ZnLiKTe2 (No. 119) | vdW-DF3-opt2 (remark: doubtful) | hole effective mass m_h* harmonically averaged over directions: 0.673 m_e
Mg3Se2S (No. 6) | MS1 | hole effective mass m_h* harmonically averaged over directions: 0.727 m_e | E_mix (ref. MgSe and MgS, both R3m): 6.909 meV per atom
ordered Sr2ZnSb1.5P0.5 (No. 8) | r2SCAN | hole effective mass m_h* harmonically averaged over directions: 0.326 m_e | E_mix (ref. Sr2ZnSb2 and Sr2ZnP2, both Ibam): 21.37 meV per atom
Sn3Ge3SeS3Te2 (No. 8) | r2SCAN (remark: doubtful: the gap is so narrow that the bands may be inverted) | hole effective mass m_h* harmonically averaged over directions: 0.102 m_e
Pb6Se5Te (No. 12) | PBEsol (remark: doubtful: the gap is so narrow that the bands may be inverted) | hole effective mass m_h* harmonically averaged over directions: 0.097 m_e
ZnSiO3 (R3c) | PBEsol | hole effective mass m_h* harmonically averaged over directions: 1.989 m_e
ordered Cd0.4Zn0.6S0.8Se0.2 (No. 119) | r2SCAN | hole effective mass m_h* harmonically averaged over directions: 0.375 m_e
BaMgY2O5 (Immm) | mBEEF (remark: doubtful) | hole effective mass m_h* harmonically averaged over directions: 1.554 m_e
ordered Sb2Se1.25S0.25Te1.5 (No. 8) | r2SCAN+D3(BJ) | hole effective mass m_h* harmonically averaged over directions: 0.154 m_e
strontium carbide (No. 12) | PBEsol | hole effective mass m_h* harmonically averaged over directions: 2.838 m_e
SnGeC5Si (No. 82) | PBEsol | hole effective mass m_h* harmonically averaged over directions: 0.383 m_e | 50th-percentile optical transition energy: 6.104 eV | E_mix (ref. SnGe6Si and SnC6Si, both I-4): 57.00 meV per atom
Ba2Mg2AsPO (Cmcm) | PBEsol (remark: doubtful: the gap is so narrow that the bands may be inverted) | hole effective mass m_h* harmonically averaged over directions: 0.429 m_e
ordered Ba1.5Sr0.5MgSi2O7 (No. 8) | r2SCAN (remark: doubtful) | hole effective mass m_h* harmonically averaged over directions: 3.597 m_e
Zr2PdS6 (P-1) | MS1 | hole effective mass m_h* harmonically averaged over directions: 0.701 m_e
ZnLiRbO2 (No. 12) | r2SCAN | hole effective mass m_h* harmonically averaged over directions: 1.539 m_e
ordered Ba0.5Ca0.5Te (No. 166) | r2SCAN | hole effective mass m_h* harmonically averaged over directions: 0.387 m_e
ordered Sc0.2In0.6Ga0.2N (No. 160) | rMS-RPBEl | hole effective mass m_h* harmonically averaged over directions: 0.526 m_e
ordered In0.8Ga0.2As0.8Sb0.2 (No. 119) | HSE06 (remark: doubtful: the gap is so narrow that the bands may be inverted) | hole effective mass m_h* harmonically averaged over directions: 0.043 m_e
Zn2CdSTe2 (No. 156) | r2SCAN | hole effective mass m_h* harmonically averaged over directions: 0.252 m_e
ordered BaSe0.25Te0.75 (No. 65) | HLE17 | hole effective mass m_h* harmonically averaged over directions: 0.606 m_e
K2Rb3AuO2Te (Pmm2) | OFR2 (remark: doubtful) | hole effective mass m_h* harmonically averaged over directions: 1.926 m_e
ordered CdSe0.25S0.25Te0.5 (No. 82) | TASK | hole effective mass m_h* harmonically averaged over directions: 0.363 m_e
YLuO3 (R3c) | MS-PBEl (remark: doubtful) | hole effective mass m_h* harmonically averaged over directions: 2.425 m_e
ordered Sn0.5Si0.5O2 (No. 47) | r2SCAN | hole effective mass m_h* harmonically averaged over directions: 1.679 m_e